{"compound": "SiO2/Si(001) (model 2)", "system": "Si dangling bond (backed by three Si, a model of the Pb1 centre) near the interface, 1.1 Å into the Si from interface 2, total charge 0, reaction: Si• + H2O → Si-OH + H", "method": "RPBE", "remark": "one path at one site in one model; the released atom ends up bonded, not free; not checked against measurements", "initial-state energy relative to the isolated neutral dangling bond and gas-phase H2O [eV]": 0.66, "E_TS − E(DB⁰) − E(H2O, gas) [eV]": 1.33, "final-state energy relative to the isolated neutral dangling bond and gas-phase H2O [eV]": 0.77}
{"compound": "C dangling-bond centre (C adatom over second-layer C, three Si neighbours) near the SiO2 interface of polar-face 4H-SiC", "system": "0.5 Å into the amorphous SiO2 from interface 1, the Si face, (0001), of 4H-SiC against SiO2, total charge 0, reaction: among the atoms of C• + H2O, a step that breaks Si-C and O-H and forms C-H", "method": "HSE", "remark": "one path at one site in one model; the start is hardly a minimum; not checked against measurements", "initial-state energy relative to the isolated neutral dangling bond and gas-phase H2O [eV]": 0.15}
{"compound": "an As dangling bond (backed by two Ga and one As) near the interface of Al2O3 on As-terminated GaAs(001)", "system": "1.2 Å into the GaAs from interface 1, the upper As-terminated (001) face of GaAs against Al2O3, total charge 0, reaction: As• + H2O → As-OH + H", "method": "HSE", "remark": "one path at one site in one model; the released atom ends up bonded, not free; not checked against measurements", "initial-state energy relative to the isolated neutral dangling bond and gas-phase H2O [eV]": -0.24, "E_TS − E(DB⁰) − E(H2O, gas) [eV]": 0.75, "final-state energy relative to the isolated neutral dangling bond and gas-phase H2O [eV]": -0.29}
{"compound": "Si₂Ge-back-bonded Ge dangling bond near the interface of SiO2 with strain-free Si0.5Ge0.5(001)", "system": "0.5 Å into the Si0.5Ge0.5 from interface 2, total charge 0, reaction: Ge• + H2O → Ge-OH + H", "method": "r2SCAN+rVV10", "remark": "one path at one site in one model; the released atom ends up bonded, not free; not checked against measurements", "initial-state energy relative to the isolated neutral dangling bond and gas-phase H2O [eV]": -0.40, "E_TS − E(DB⁰) − E(H2O, gas) [eV]": 0.78, "final-state energy relative to the isolated neutral dangling bond and gas-phase H2O [eV]": -0.07}